Calculated properties

Formula & Symmetry & Functional & Remark & Result \\
\hline
PtSO4 & C2/c & DFT-r2SCAN & - & calculated VBM–CBM gap 2.24 eV \\
Ni$_3$IrPt$_2$ & P3m1 & DFT-r2SCAN & - & V/N 13.2 A^3/atom \\
ZrTe & R$\bar{3}$m & DFT-r2SCAN & the magnetic order is undecided & magnetic moment per atom 0.14 μB per atom \\
LiRhPd$_3$Zn$_3$ & R$\bar{3}$m & DFT-r2SCAN & - & ΔH$_f$ -0.57 eV atom⁻¹ \\
Ni$_7$Al$_2$O$_{10}$ & P$\bar{1}$ & r²SCAN+U & - & ΔH$_f$ -1.75 eV atom⁻¹ \\
K$_4$IrGaSn$_9$ & I4mm & r²SCAN+rVV10 & - & ΔH$_f$ -0.18 eV atom⁻¹ \\
(111)-oriented CuReO$_4$ surface & Pnma & r²SCAN+U+rVV10 & - & surface energy per unit area 0.46 J/m^2 \\
Sr$_2$AgTcO$_6$ & P2$_1$/c & DD-r²SCANH with spin-orbit coupling & - & calculated VBM–CBM gap 1.23 eV \\